Computed values

When a freestanding HfO2 membrane with (101) faces and 8 cation layers, derived from the polar oIII polymorph (Pca2_1) (polar c axis, +3% in-plane biaxial strain, unpassivated) is calculated with r2SCAN+rVV10 (remark: not checked against measurements; it may have no barrier to the lower form; only metastable), the projection of the mid-slab polar displacement onto its bulk direction, normalized by the bulk magnitude is 51 %, the magnitude of the in-plane cation off-centering relative to the anions at the slab center is 0.124 Å and the cation off-centering with respect to the anion sublattice in the middle of the film, toward the positive face is 0.064 Å.
We ran r2SCAN+rVV10 on a freestanding ZrO2 membrane with (011) faces and 8 cation layers, derived from the polar oIII polymorph (Pca2_1) (polar axis [001], coverage of 4 H2O per 38 Å² on each face, with 1 H⁺ per 38 Å² shifted from the positive face to the negative face) (remark: not checked against measurements) and found that its projection of the mid-slab polar displacement onto its bulk direction, normalized by the bulk magnitude is 107 %, its magnitude of the in-plane cation off-centering relative to the anions at the slab center is 0.215 Å and its cation off-centering with respect to the anion sublattice in the middle of the film, toward the positive face is 0.224 Å.
We ran r2SCAN+rVV10 on a freestanding Hf0.5Zr0.5O2 membrane with (111) faces and 5 cation layers, derived from the polar oIII polymorph (Pca2_1) ([001] polar axis, alternating Hf/Zr cation planes, OH⁻ adsorption on the positive face and H⁺ adsorption on the negative face, 1 of each per 91 Å² (1×2) cell) (remark: not checked against measurements) and found that its projection of the mid-slab polar displacement onto its bulk direction, normalized by the bulk magnitude is 91 %, its magnitude of the in-plane cation off-centering relative to the anions at the slab center is 0.234 Å and its cation off-centering with respect to the anion sublattice in the middle of the film, toward the positive face is 0.121 Å.